{"compound": "amorphous In-Zn-O with In:Zn = 5:1", "system": "In atom (bonded to 5 O at 2.06 to 2.23 Å), defect-free, quenched sample 3", "method": "r²SCAN with semicore states", "remark": "such values missed their lab check, which had only other elements; a learned potential made the glass", "quadrupole coupling C_Q of ¹¹⁵In [MHz]": 315}
{"compound": "amorphous In-Ga oxide (In:Ga = 2:1)", "system": "In atom (bonded to 5 O; to 6 O without the defect; 3.92 Å from the defect) at an O vacancy holding two H (charge +2; as one H on metal and a hydroxyl; the missing O was bonded to 1 In and 2 Ga; nearest metals Ga at 1.8 Å, Ga at 2.0 Å, In at 2.6 Å, In at 3.3 Å and In at 3.3 Å)", "method": "LAK on r²SCAN geometries", "remark": "such values missed their lab check, which had only other elements; a learned potential made the glass; includes a lasting rearrangement of the glass; the sign means little, as η is near 1", "quadrupole coupling C_Q of ¹¹⁵In [MHz]": 93}